We ran DFT-PBE on ordered Ge0.5Sn0.5O2 [P-4m2] (at the lattice parameters of HfSnO4) (remark: doubtful: the gap is so narrow that the bands may be crossed or inverted) and found that its calculated smallest direct gap is 0.063 eV.
We ran r2SCAN+rVV10 on Hg2STe [P-4m2] (+1.5% uniaxial strain along [001]) and found that its volume is 30.3 Å³/atom.
When In3PAsSb [Imm2] (+0.75% isotropic strain within the (100) plane) is calculated with DFT-PBE, the energy relative to the unstrained cell is 0.943 meV/atom and the mean in-plane stress, positive in tension is 0.676 GPa.
We ran DFT-PBE on La2TaPO8 [Cm] and found that its volume is 12.7 Å³/atom.
We ran SevenNet-0 (machine-learned potential) on RbAgF3 [Pm-3m] (initial space group Cmmm) and found that its shear modulus (Hill average) is 12.65 GPa, its Young's modulus (Hill average) is 34.48 GPa, its elastic constant C11 is 69.11 GPa, its elastic constant C12 is 28.13 GPa, its elastic constant C44 is 9.07 GPa and its energy relative to the Pm-3m structure is 0.00 meV/atom.
When AgAlOSe [Pmm2] is calculated with PBE+D3(BJ), the volume is 23.8 Å³/atom.
When ordered MgS0.875Se0.125 [P3m1] is calculated with PW91, the volume is 24.1 Å³/atom.
When Mg2AsBr [R-3m] (+0.5% biaxial strain in the (10-10) plane) is calculated with DFT-PBE, the lattice constant c is 19.83 Å, the density is 3.605 g/cm³, the mean distance to the nearest neighbour is 2.743 Å, the shortest distance from As to its first shell of neighbours is 2.645 Å, the longest distance from As to its first shell of neighbours is 2.649 Å and the strain normal to the (10-10) plane is -0.580 %.